Simulation summary

## L11 CuNi (R-3m), at 3 GPa
DFT-PBE results
⟨v$_F$⟩: 3.470 10⁵ m/s
largest on-site spin moment: 0.156 Bohr magnetons

## ZnSiPSb (Pmm2)
revPBE results
⟨v$_F$⟩: 3.104 10⁵ m/s

## Sn2CGe (R3m)
revPBE results
remark: doubtful
⟨v$_F$⟩: 6.472 10⁵ m/s

## HgMnSSe (R3m)
DFT (LDA) results
remark: not the ground state
⟨v$_F$⟩: 2.475 10⁵ m/s
spin polarization near the Fermi level: -33.04 %
largest on-site spin moment: 4.036 Bohr magnetons

## L12 PtNi$_3$
DFT (LDA) results
remark: doubtful
⟨v$_F$⟩: 2.399 10⁵ m/s

## CoNiSi (F-43m)
revPBE results
⟨v$_F$⟩: 2.611 10⁵ m/s

## bcc Mg
DFT-PBEsol results
remark: doubtful
⟨v$_F$⟩: 10.99 10⁵ m/s

## GaIn (R-3m)
revPBE results
⟨v$_F$⟩: 13.17 10⁵ m/s
total energy with respect to the CsCl structure type: 9.92 meV atom⁻¹

## Heusler FeCo2In (Fm-3m)
DFT-r2SCAN results
⟨v$_F$⟩: 4.366 10⁵ m/s
largest on-site spin moment: 3.001 Bohr magnetons

## dhcp Al
DFT-PBE results
remark: doubtful
⟨v$_F$⟩: 12.61 10⁵ m/s

## In$_2$GdLu (Fm-3m)
DFT-r2SCAN results
⟨v$_F$⟩: 5.765 10⁵ m/s
largest on-site spin moment: 7.227 Bohr magnetons

## GaAl (Aem2)
PBE+D3(BJ) results
remark: doubtful
⟨v$_F$⟩: 6.989 10⁵ m/s

## AlLaLi$_2$ (Fm-3m)
RPBE+D3 results
remark: doubtful
⟨v$_F$⟩: 3.553 10⁵ m/s

## AuMg (Pm-3m), on the lattice of LiAu
SCAN results
remark: doubtful
⟨v$_F$⟩: 14.56 10⁵ m/s

## GaInNSb (R3m), +2.4% biaxial strain in the (10-10) plane
DFT-PBE results
remark: doubtful
⟨v$_F$⟩: 4.607 10⁵ m/s
elastic strain energy: 6.275 meV atom⁻¹

## GaGe (P6$_3$mc)
DFT-PBEsol results
remark: doubtful
⟨v$_F$⟩: 8.884 10⁵ m/s

## Au3Li (Pm-3m)
DFT-PBEsol results
⟨v$_F$⟩: 8.178 10⁵ m/s
arithmetic mean of the Voigt and Reuss shear moduli: 34.57 GPa
Young's modulus (Voigt–Reuss–Hill average): 95.18 GPa
elastic constant C$_{11}$: 158.0 GPa
elastic constant C$_{12}$: 113.5 GPa
elastic constant C$_{44}$: 46.44 GPa

## Ta$_3$Ge (Pm-3m)
DFT (LDA) results
remark: doubtful
⟨v$_F$⟩: 3.525 10⁵ m/s

## YHg (Pm-3m)
DFT-PBEsol results
⟨v$_F$⟩: 3.300 10⁵ m/s

## Ag$_3$Au (Pm-3m), on the lattice of AuZn3
LAK results
remark: doubtful
⟨v$_F$⟩: 12.07 10⁵ m/s

## NiAgPt2 (P4/mmm), on the lattice of NiAgCu2
DFT-PBE results
remark: doubtful
⟨v$_F$⟩: 3.594 10⁵ m/s

## Hg (P6/mmm), +0.8% uniaxial strain along [0001]
r²SCAN+D3(BJ) results
⟨v$_F$⟩: 10.08 10⁵ m/s

## LiIn2 (P-3m1)
WC results
⟨v$_F$⟩: 9.636 10⁵ m/s

## VMn (Pm-3m)
DFT (LDA) results
⟨v$_F$⟩: 5.462 10⁵ m/s
arithmetic mean of the Voigt and Reuss shear moduli: 130.3 GPa
Young's modulus (Voigt–Reuss–Hill average): 338.8 GPa
elastic constant C$_{11}$: 558.8 GPa
elastic constant C$_{12}$: 143.7 GPa
elastic constant C$_{44}$: 94.55 GPa